DFT results

We ran HSE on a Si dangling bond (backed by two N and one O) with As in place of the Si near the interface of SiO2 on Si3N4 (0.7 angstroms inside the Si3N4 (amorphous) from interface 2) (remark: one site in one model; the glass itself may hold the carrier; this method missed its lab check) and found that its thermodynamic transition level ε(-1/-2) relative to the valence band maximum of amorphous Si3N4 is 3.58 eV.